Calculated properties

gas-phase dissociative ionization e⁻ + Ru(EtCp)Me(CO)2 → RuMe(CO)2⁺ + EtCp + 2 e⁻ | ωB97M-V//ωB97X-D3(BJ) (remark: not checked against measurements) | thermochemical threshold at 0 K: 11.35 eV
SiO2 layer on Si0.75Ge0.25(001) strained to match silicon in-plane, Si dangling bond (backed by two Si and one Ge, a centre of the Pb family) near the interface, 0.9 Å into the Si0.75Ge0.25 from interface 1, total charge +1, reaction: Si-H + H on an anion → bare Si + H2 | HISS (remark: one path at one site in one model; an end point may not be fully relaxed; the reactants have a lower arrangement; the same calculation in HSE06 missed its lab check) | ΔE‡ (forward): 0.75 eV | energy difference between final and initial states, E_f − Ei: 0.64 eV
an isolated pair of neutral Ar and Cd atoms, lowest electronic state found, spin-unrestricted | scalar-relativistic ωB97M-V (remark: unlike r2SCAN's) | net unpaired electron count at an internuclear distance of 0.4 Å: 2
aqueous [Hf(HPO4)(H2O)6]²⁺, dodecahedral, singlet, ligand bound by 2 phosphoryl O, protonated at phosphoryl O; ligand, in any protonation state: phosphate | B3LYP-D4/C-PCM with no outer waters | r(O–H) for the most positive H: 0.973 Å | zero-point energy correction: 468.1 kJ mol⁻¹ | Hf coordination number: 8
baddeleyite-type hafnium oxide, C interstitial (C_i), charge +1, spin 1/2, about C1 symmetry, nucleus: O with 1 C at 1.42 Å and 3 Hf at 2.17 to 2.38 Å, 1.42 Å from the atom with the most spin | r2SCAN on HSE06 geometries (remark: in a test radical the isotropic part was over 25% off the all-electron value) | ¹⁷O isotropic hyperfine coupling constant: -28.1 MHz | uniaxial hyperfine constant b of the oxygen-17 nucleus (A∥ = a + 2b): -15.0 MHz
amorphous Ga2O3, O atom (bonded to 3 Ga; to 2 Ga without the defect; 2.83 Å from the defect) at an O vacancy holding one H (charge -1; as H on metal; the missing O was bonded to 4 Ga; nearest metals Ga at 1.9 Å, Ga at 2.1 Å, Ga at 2.2 Å, Ga at 2.3 Å and Ga at 3.2 Å) | LAK on r2SCAN geometries (remark: such values missed their lab check; a learned potential made the glass; metals trap two of the electrons, and in HSE06 such forms are almost never as stable as charge +1) | ¹⁷O C_Q: 5.14 MHz
silicon, Ge-Fe pair (Ge_Si–Fe_i), charge +1, spin 3/2, about Cs symmetry, nucleus: Si with 4 Si at 2.35 to 2.39 Å and 1 Fe at 2.78 Å, 2.78 Å from the atom with the most spin, mean of 2 alike | DD-PBE0 on HSE06 geometries | site spin magnetisation (Voronoi-cell integration): -0.011 electrons
gaseous ZrMe⁺, triplet, cation of: methylzirconium | ωB97X-D3(BJ) | ZPVE: 0.888 eV | min. harmonic vib. freq.: 329 cm⁻¹ | harmonic wavenumber of the highest-frequency mode: 3105 cm⁻¹
wurtzite Ga0.75Sc0.25N containing 4.17 at.% yttrium relative to total cations, stress-free, one quasi-random Ga34Sc12Y2N48 cell | DFT (LDA) (remark: not checked against measurements) | vL along c at constant D: 7.04 km/s
reorganized amorphous SiO2 surface with OH termination after HCl adsorption to a coverage of 2.8 nm⁻², 1.45 nm² cell | r2SCAN+rVV10 (remark: a rebuilt layer, which a real surface needn't reach; one patch of a glass that a learned potential made) | Bader charge before modification (mean), lifted surface O bonded to 2 added H: -1.45 e | mean Bader charge of lifted surface O bonded to 2 H from the added atoms, after modification: -1.23 e
4H-SiC (P63mc), interstitial N, net spin 0 μB at charge +1 and 1 μB at charge 0 | DD-r2SCAN | (+1/0) CTL above the VBM: 0.99 eV | (+1/0) CTL below the CBM: 2.51 eV
ruthenium (P6_3/mmc), Rh at a substitutional site (RhRu) | r2SCAN + defect scattering theory | average residual resistivity per at.% over crystal directions, dilute limit: 0.503 μΩ cm per at.% | specific residual resistivity along the a axis (dilute limit): 0.547 μΩ cm per at.% | residual resistivity increase per at.% of defects along [001], dilute limit: 0.414 μΩ cm per at.%